- Ag2 Sr2 Te1 in R-3m: r2SCAN+rVV10 highest Drude plasma frequency along any direction 3.72 eV, ħω_p,max − ħω_p,min 1.32 eV
- P3 Te2 Zr4 in R-3m: r2SCAN+rVV10 highest Drude plasma frequency along any direction 4.25 eV, ħω_p,max − ħω_p,min 3.43 eV
- B1 Se2 Ta2 in R-3m: r2SCAN+rVV10 highest Drude plasma frequency along any direction 4.75 eV, mean plasma frequency ω_p,∥ parallel to the layers 4.75 eV
- Ga1 Ge2 Pt1 Sr2 in Imm2: r2SCAN+rVV10 highest Drude plasma frequency along any direction 4.30 eV, ħω_p,max − ħω_p,min 1.38 eV